Q: What does DFT-PBEsol give for cubic WS2 (space group Fd-3m) (with the lattice vectors of SnS2)?
A: The mean nearest-neighbour distance is 2.494 Å and the average nearest-neighbor distance at the 6-coordinate W site is 2.494 Å.

Q: What does DFT-PBE give for BeZnSeTe (space group P3m1)?
A: The electron effective mass is 0.15 mₑ.

Task: estimate the PBEsol+D3(BJ) result for orthorhombic Al7P3Sb4 (space group Imm2).
Answer: hole eff. mass (directional harmonic avg.) 0.258 mₑ

Q: What does AM05 give for In3Ga3AlSb7 (space group R3m) (-3% uniaxial strain along [0001], other dimensions held) (remark: doubtful: so small a gap may close between the k-points)?
A: The computed E_gap is 0.0 eV.